First-principles data

According to r2SCAN+rVV10, Mn substituting for Ag in AgCuFe2O4 [P-6m2] (1 in 4) has a total magnetization of the cell of 44 Bohr magnetons and a largest single-site spin moment (m_max) of 4.032 Bohr magnetons.